Calculated properties

When HfTaSe₂Te₂ (Pm, no. 6) is calculated with DFT (LDA), the electronic DOS in a window of about ±0.2 eV centered on the Fermi energy is 0.461 states/eV per atom.